Within PET-MAD-S 1.6 (machine-learned potential), Ru2Si2Y(100) in I4/mmm (d_slab = 8.3 Å) is found to have a surface energy σ of 2.43 J m-2.

Within DFT-r2SCAN, the (001) surface of Mo2CoS4 in C2/m (10.8 Å film) (remark: doubtful: it includes the strain energy of another functional's geometry) is found to have a surface energy σ of 2.08 J m-2.

Within LAK, ordered Ge0.5Si0.5O2(010) in Cmmm (d_slab = 12.4 Å) (remark: doubtful: it includes the strain energy of another functional's geometry) is found to have a surface energy σ of 1.24 J m-2.

Within PET-OMat-S (machine-learned potential), the (0001) surface of hcp Ni in P63/mmc (4.1 Å film) is found to have a surface energy σ of 1.93 J m-2. Experiment gives Ni (Fm-3m) a mean surface energy of 2.385 J/m² (high temperature, printed temperature unit doubtful).

Within r2SCAN+rVV10, xenotime yttrium phosphate(110) (d_slab = 4.9 Å) is found to have a surface energy σ of 1.21 J m-2.

O5TaV(010) in P21/m (d_slab = 9.3 Å) was studied in PET-OMAD-S (machine-learned potential), where its surface energy σ equals 0.71 J m-2.

O5TiW(100) in Pmn21 (d_slab = 7.6 Å) was studied in DFT-r2SCAN (remark: doubtful: it includes the strain energy of another functional's geometry), where its surface energy σ equals 0.59 J m-2.

CuNiTiZn(110) in P4mm (d_slab = 8.6 Å) was studied in r2SCAN+rVV10 (remark: doubtful: it includes the strain energy of another functional's geometry), where its surface energy σ equals 1.77 J m-2.

Within MACE-MPA-0 (machine-learned potential), alumina(11-20) in R3m (d_slab = 6.0 Å) is found to have a surface energy σ of 1.03 J m-2. In experiments on Al2O3 (phase not stated), the mean surface energy is 0.905 J/m² (polycrystal).

fcc copper(110) (d_slab = 19.3 Å) was studied in MEAM (force field), where its surface energy σ equals 1.41 J m-2. In experiments on Cu (fcc, Fm-3m), the mean surface energy is 1.7 J/m².

CaMgTe2(11-20) in P3m1 (d_slab = 9.5 Å) was studied in DFT-PBEsol, where its surface energy σ equals 0.30 J m-2.

HLaS(100) in P4/nmm (d_slab = 4.1 Å) was studied in DFT-PBE, where its surface energy σ equals 0.71 J m-2.

alpha-manganese telluride(10-10) in P63/mmc (d_slab = 11.0 Å) was studied in DFT (LDA) (remark: not the ground state; doubtful: it includes the strain energy of another functional's geometry), where its surface energy σ equals 0.77 J m-2.

MoTaW(010) in Amm2 (d_slab = 6.8 Å) was studied in PET-OMAD-S (machine-learned potential), where its surface energy σ equals 3.15 J m-2.

ordered PbSe0.5Te0.5(11-20) in R-3m (d_slab = 4.4 Å) was studied in revTPSS (remark: doubtful: it includes the strain energy of another functional's geometry), where its surface energy σ equals 0.24 J m-2.

Al3CuIr(11-20) in P3m1 (d_slab = 6.3 Å) was studied in revPBE (remark: doubtful: it includes the strain energy of another functional's geometry), where its surface energy σ equals 1.53 J m-2.

Within PET-OMat-S (machine-learned potential), zinc silicon nitride(11-20) in R3m (d_slab = 7.7 Å) is found to have a surface energy σ of 1.06 J m-2.

The (11-20) surface of Ga2BSbAs2 in P3m1 (9.7 Å film) was studied in PET-OMAD-S+D3(BJ) (machine-learned potential), where its surface energy σ equals 1.01 J m-2.

The (110) surface of zinc-blende CdSe in F-43m (8.6 Å film) was studied in bond-order (force field), where its surface energy σ equals 0.75 J m-2.

ordered Ga0.75Al0.25N(11-20) in P3m1 (d_slab = 6.3 Å) was studied in AM05 (remark: doubtful: it includes the strain energy of another functional's geometry), where its surface energy σ equals 1.97 J m-2.

ordered Ta0.5Nb0.5Ru(110) in P4/mmm (d_slab = 6.4 Å) was studied in DFT-PBE (remark: doubtful: it includes the strain energy of another functional's geometry), where its surface energy σ equals 2.48 J m-2.

Within DFT-r2SCAN, wurtzite magnesium telluride(11-20) (d_slab = 4.6 Å) (remark: doubtful: it includes the strain energy of another functional's geometry) is found to have a surface energy σ of 0.32 J m-2.

The (010) surface of Ti4CN3 in C2/m (6.0 Å film) was studied in DFT (LDA), where its surface energy σ equals 3.58 J m-2.

L12 InLa3(111) (d_slab = 8.8 Å) was studied in DFT-PBE, where its surface energy σ equals 0.75 J m-2.